SnZrSrBaO6 [Pmmm] by HSE06@PBE => calculated band-gap energy 5.42 eV
GeSc2Se2Te2(100) slab [Imm2], 8.5-Å-thick slab by optB88-vdW => IP 4.91 eV